Formula, Symmetry, Theory, Result
KYCl4, "P2/c, No. 13", r2SCAN+rVV10, effective mass of holes at an angle of 6° to [101] 2.7 m₀; m_h* (∥ b) 3.0 m₀; effective mass of holes at an angle of 6° to [10−1] 6.7 m₀
Ce2Hf2O5S2, "I4/mmm, No. 139", r²SCAN, net magnetic moment μ 0.18 Bohr magnetons per atom
C32H34N4O2, "P-1, No. 2", r2SCAN+rVV10 shifted to the HSE06 gap, "refractive index (589 nm, 46° from c) 1.52; refractive index at 589 nm in a direction 20° from the b axis 1.73; refractive index for 589 nm light polarised at an angle of 40° to the a-axis 3.03"
CaMg2Pt2, "I4/mmm, No. 139", r²SCAN, total DOS at the Fermi energy calculated with SOC 0.36 per eV per atom; cohesive energy per atom with spin-orbit coupling (SOC) 3.97 eV per atom
Sc3Au2Al, P4/mmm, r²SCAN, reflectance at a wavelength of 450 nm 43 %; reflectance at a wavelength of 550 nm 49 %; reflectance at a wavelength of 633 nm 55 %; reflectance at a wavelength of 650 nm 55 %
K2NdErSe4, P2/m, r2SCAN+rVV10 shifted to the HSE06 gap, refractive index at 589 nm normal to the ab plane 2.32; refractive index n along [010] at λ = 589 nm 2.50; refractive index along the a axis at 589 nm 2.51
KVOF3, "C2/m, No. 12", HSE06, largest absolute integrated magnetization in any V atomic sphere 0.73 Bohr magnetons; largest absolute integrated magnetization in any O atomic sphere 0.11 Bohr magnetons
Li2GeF6, "P321, No. 150", HSE06, calculated direct band gap 9.10 eV; calculated band gap including spin-orbit coupling 9.09 eV